Simulation summary

Calculations on vanadium substituting for Ti (site 3 of 3) in magnesium hafnium titanium oxide Mg2HfTi3O10 (Cm, No. 8) (with 11.1% vanadium) with OFR2 yield a cell spin magnetic moment of 1 μB and a largest atomic spin magnetic moment of 0.927 μB.
With DFT-LDA, we obtain for Se substituting for Cl (Se(Cl)) in KClF6 (R-3, No. 148) (sublattice concentration 1/4) a cell spin magnetic moment of 1 μB and a largest atomic spin magnetic moment of 0.184 μB.
With PBEsol+SOC, we obtain for a neutral Te vacancy in Li3HTeO4 (P21/m) (36-atom cell) a cell spin magnetic moment of 2 μB, a largest atomic spin magnetic moment of 0.719 μB and a maximum absolute m_orb over all atomic sites of 0.010 μB.
Calculations on P substituting for O (P(O)) in Hf2N2O (I4/mmm, No. 139) (sublattice concentration 1/5) with TM yield a cell spin magnetic moment of 1 μB and a largest atomic spin magnetic moment of 0.320 μB.
With HSE, we obtain for Cr substituting for Ni (Cr(Ni)) in NiB2VO6 (R-3, No. 148) (sublattice concentration 1/4) (remark: not the ground state) a cell spin magnetic moment of 14 μB and a largest atomic spin magnetic moment of 2.644 μB.
Calculations on Mg substituting for Si (Mg(Si)) in Si2CN4 (Pc, No. 7) (sublattice concentration 1/8) with SCAN yield a cell spin magnetic moment of 2 μB and a largest atomic spin magnetic moment of 0.340 μB.
With r²SCAN+rVV10, we obtain for Mo substituting for Ta (Mo(Ta)) in yttrium tantalum oxide Y3TaO7 (Cmcm, No. 63) (sublattice concentration 1/4) a cell spin magnetic moment of 1 μB and a largest atomic spin magnetic moment of 0.598 μB.
With GGA-PBEsol, we obtain for Bi substituting for Sn (Bi(Sn)) in a sheet of Sn2GeS2Se4 (with 25% bismuth) (remark: doubtful) a cell spin magnetic moment of 0.280 μB and a largest atomic spin magnetic moment of 0.042 μB.
Calculations on Sb substituting for Se (Sb(Se)) (site 2 of 3) in ZnIn2SSe3 (P1, No. 1) (sublattice concentration 1/15) with r²SCAN yield a cell spin magnetic moment of 1 μB and a largest atomic spin magnetic moment of 0.345 μB.
With HSEsol, we obtain for a neutral Zn vacancy (site 3 of 4) in Cd3Zn4O7 (R3m) (42-atom cell) a cell spin magnetic moment of 2 μB and a largest atomic spin magnetic moment of 0.623 μB.
Calculations on Cd substituting for Ga (Cd(Ga)) in nickel gallium aluminum oxide NiGaAlO4 (Imma, No. 74) (sublattice concentration 1/4) with r²SCAN (remark: not the ground state) yield a cell spin magnetic moment of 7 μB and a largest atomic spin magnetic moment of 1.589 μB.
Calculations on Zr substituting for Zn (site 2 of 2) in 4H-ZnS (P63mc) (1 in 16) with r²SCAN (remark: doubtful: the moment doesn't fit the electron count, so bands are partly filled on this k-mesh) yield a cell spin magnetic moment of 1.889 μB and a largest atomic spin magnetic moment of 0.963 μB.